First-principles data

We ran r2SCAN+rVV10 on a zero-bias MIM junction of FE Hf0.5Zr0.5O2(111) (Pca2_1) with Ru(0001) on both sides (6 cation planes thick, ordered alloy, hcp Ru strained to fit the film, abrupt single-domain model, polarization counted from cubic fluorite, with In in place of all the outermost cations and 1/2 O removed for each outermost cation at its top interface) (remark: not checked against measurements; such voltages were far off in lab checks, mostly with the wrong sign) and found that its built-in voltage Vbi (top minus bottom electron barrier, D = 0) is 0.78 V. We ran PBEsol on r2SCAN+rVV10 geometries on a wurtzite Al0.67Sc0.33N(0001) capacitor with Ru(0001) electrodes under short-circuit boundary conditions (8 cation planes thick, ordered alloy with zigzag chains of the rarer cation, hcp Ru strained to fit the film, abrupt single-domain model, with 2/3 N added for each outermost cation at its top interface) (remark: not checked against measurements; such voltages were far off in lab checks, mostly with the wrong sign) and found that its built-in voltage Vbi (top minus bottom electron barrier, D = 0) is 0.68 V. We ran RPBE on r2SCAN+rVV10 geometries on a short-circuited CoAl/PbZr0.5Ti0.5O3/CoAl (001) heterostructure with Co-terminated CoAl and with PbZr0.5Ti0.5O3 in the tetragonal P4mm phase (16 cation planes thick, ending in (Zr,Ti)O2 below and PbO above, ordered alloy, CsCl-type CoAl strained to fit the film, abrupt single-domain model) (remark: not checked against measurements; sensitive to spin; a band edge may be pinned at the Fermi level; a band edge is near the Fermi level in r2SCAN+rVV10, so carriers may spill into the film; such voltages were far off in lab checks, mostly with the wrong sign) and found that its built-in voltage Vbi (top minus bottom electron barrier, D = 0) is 0.22 V. When a shorted capacitor of wurtzite Al0.67Sc0.33N (0001) on Pt(111) and under Nb-ended NbN(111) (8 cation planes thick, ordered alloy with zigzag chains of the rarer cation, fcc Pt and rock-salt NbN strained to fit the film, abrupt single-domain model) is calculated with RPBE on r2SCAN+rVV10 geometries (remark: not checked against measurements; the top electrode is strained by up to 5.0%; a band edge is near the Fermi level in r2SCAN+rVV10, so carriers may spill into the film; such voltages were far off in lab checks, mostly with the wrong sign), the built-in voltage Vbi (top minus bottom electron barrier, D = 0) is -1.10 V. When a w-Al0.67Sc0.33N(0001) capacitor (Pt(111) electrodes, shorted, V = 0) (8 cation planes thick, ordered alloy with zigzag chains of the rarer cation, fcc Pt strained to fit the film, abrupt single-domain model, with Ga in place of all the outermost cations at its top interface) is calculated with PBEsol on r2SCAN+rVV10 geometries (remark: not checked against measurements; such voltages were far off in lab checks, mostly with the wrong sign), the built-in voltage Vbi (top minus bottom electron barrier, D = 0) is -0.05 V. When a short-circuited Rh(111)/Hf0.5Zr0.5O2(111)/Rh(111) capacitor with the film in the ferroelectric Pca2_1 phase (6 cation planes thick, ordered alloy, fcc Rh strained to fit the film, abrupt single-domain model, polarization counted from cubic fluorite, with 1/2 N added for each outermost cation at its top interface) is calculated with LDA on r2SCAN+rVV10 geometries (remark: not checked against measurements; such voltages were far off in lab checks, mostly with the wrong sign), the built-in voltage Vbi (top minus bottom electron barrier, D = 0) is 0.35 V. We ran LDA on r2SCAN+rVV10 geometries on a shorted capacitor of wurtzite AlN (0001) between Pt(111) electrodes (8 cation planes thick, fcc Pt strained to fit the film, abrupt single-domain model, with 1 N added for each outermost cation at its top interface) (remark: not checked against measurements; an electrode reconstructed; such voltages were far off in lab checks, mostly with the wrong sign) and found that its built-in voltage Vbi (top minus bottom electron barrier, D = 0) is -0.30 V. When a w-Al0.67Sc0.33N(0001) capacitor (Mo(110) electrodes, shorted, V = 0) (8 cation planes thick, ordered alloy with zigzag chains of the rarer cation, bcc Mo strained to fit the film, abrupt single-domain model, with Hf in place of all the outermost cations at its top interface) is calculated with r2SCAN+rVV10 (remark: not checked against measurements; such voltages were far off in lab checks, mostly with the wrong sign), the built-in voltage Vbi (top minus bottom electron barrier, D = 0) is -0.16 V. We ran PBEsol on r2SCAN+rVV10 geometries on a shorted capacitor of polar (Pca21) Hf0.5Zr0.5O2 (001) between W(110) electrodes (8 cation planes thick, ordered alloy, bcc W strained to fit the film, abrupt single-domain model, polarization counted from cubic fluorite, with 1/2 N added for each outermost cation at its top interface) (remark: not checked against measurements; such voltages were far off in lab checks, mostly with the wrong sign) and found that its built-in voltage Vbi (top minus bottom electron barrier, D = 0) is 0.04 V. We ran LDA on r2SCAN+rVV10 geometries on a zero-bias MIM junction of FE ZrO2(001) (Pca2_1) with Mo(110) on both sides (8 cation planes thick, bcc Mo strained to fit the film, abrupt single-domain model, polarization counted from cubic fluorite, with 1/2 O removed and 1/2 N added for each outermost cation at its top interface) (remark: not checked against measurements; such voltages were far off in lab checks, mostly with the wrong sign) and found that its built-in voltage Vbi (top minus bottom electron barrier, D = 0) is -0.37 V. We ran PBEsol on r2SCAN+rVV10 geometries on a shorted capacitor of polar (Pca21) ZrO2 (001) between Ti-ended TiN(111) electrodes (8 cation planes thick, rock-salt TiN strained to fit the film, abrupt single-domain model, polarization counted from cubic fluorite, with 1/2 O added for each outermost cation at its top interface) (remark: not checked against measurements; a band edge is near the Fermi level in r2SCAN+rVV10, so carriers may spill into the film; electrons in the film probably pin an interface's barrier; such voltages were far off in lab checks, mostly with the wrong sign) and found that its built-in voltage Vbi (top minus bottom electron barrier, D = 0) is -0.12 V. We ran RPBE on r2SCAN+rVV10 geometries on the short-circuited TiN(111)/Pca2_1-Hf0.5Zr0.5O2(001)/TiN(111) heterostructure with each electrode terminated by its Ti plane (8 cation planes thick, ordered alloy, rock-salt TiN strained to fit the film, abrupt single-domain model, polarization counted from cubic fluorite, with 1/2 F added for each outermost cation at its top interface) (remark: not checked against measurements; sensitive to spin; such voltages were far off in lab checks, mostly with the wrong sign) and found that its built-in voltage Vbi (top minus bottom electron barrier, D = 0) is 0.08 V.